We ran DFT (PBEsol) on Bi2IrLiO6 in R3, no. 146 ((11-20)-plane biaxial strain: -1.2%) and found that its lowest optical phonon at the zone centre (negative if imaginary) is 94.30 cm⁻¹.